silicon (space group Fd-3m, cubic), substitutional Ti on the Si site at a perfect 60° dislocation, Burgers vector 1/2⟨110⟩, line along ⟨110⟩, glide plane (111), core structure: glide set, with a 5/7 ring and its core atoms paired along the line, one defect per 15.4 Å of line by HSE06 on r²SCAN geometries (remark: not checked against measurements) => thermodynamically stable defect charge state at the core, midgap Fermi level 0.00 e, lowest-formation-energy charge state in the bulk crystal, E_F at midgap 0.00 e, bulk defect level (0/-1) above E_v 0.96 eV
indium(III) phosphide (space group F-43m, cubic), H interstitial at the In core of the perfect 60° dislocation, Burgers vector 1/2⟨110⟩, line along ⟨110⟩, glide plane (111), core structure: glide set, with a 5/7 ring and a single period, one defect per 16.7 Å of line by HSE06 on r²SCAN geometries (remark: not checked against measurements) => thermodynamically stable defect charge state at the core, midgap Fermi level 1 e, lowest-formation-energy charge state in the bulk crystal, E_F at midgap 1 e, bulk defect level (+1/-1) above E_v 1.33 eV
gallium(III) nitride (space group P6_3mc, hexagonal), substitutional In on the Ga site at a perfect basal ⟨a⟩ screw dislocation, Burgers vector 1/3⟨11-20⟩, line along ⟨11-20⟩, core structure: shuffle set, in the middle of a six-membered ring, one defect per 12.7 Å of line by HSE06 on r²SCAN geometries (remark: not checked against measurements) => thermodynamically stable defect charge state at the core, midgap Fermi level 0.00 e, lowest-formation-energy charge state in the bulk crystal, E_F at midgap 0.00 e
aluminum nitride (space group P6_3mc, hexagonal), Be replacing Al at an edge-type threading dislocation with an a-type Burgers vector, Burgers vector 1/3⟨11-20⟩, line along [0001], glide plane (1-100), core structure: 4 ring, one defect per 10.0 Å of line by HSE06 on r²SCAN geometries (remark: not checked against measurements) => thermodynamically stable defect charge state at the core, midgap Fermi level -1 e, lowest-formation-energy charge state in the bulk crystal, E_F at midgap -1 e, charge transition level ε(+1/0) at the dislocation core, relative to the bulk VBM 0.93 eV, charge transition level ε(0/-1) at the dislocation core, relative to the bulk VBM 1.54 eV, bulk defect level (0/-1) above E_v 1.00 eV
an extra Ir atom in amorphous sp²-bonded BN, Fermi level at mid-gap by HSE06 on r²SCAN geometries (remark: not checked against measurements; the glass is a bond-switching model; no lower charge was tried; the guest binds to a flaw of the glass in some cells) => most stable charge state 0.00 e
Mo interstitial in a-CaMgSi2O6, Fermi energy at midgap by PBEsol on r²SCAN geometries (remark: not checked against measurements; a learned potential made the glass; a higher charge may be more stable) => most stable charge state 3 e
Ga interstitial in a-TiO2, Fermi energy at midgap by DD-PBE0 on r²SCAN geometries (remark: not checked against measurements; a learned potential made the glass) => most stable charge state 3 e
excess Rh atom in BPSG with B:P:Si = 3:2:14, Fermi energy at midgap by r²SCAN (remark: not checked against measurements; the glass is a bond-switching model) => most stable charge state 1 e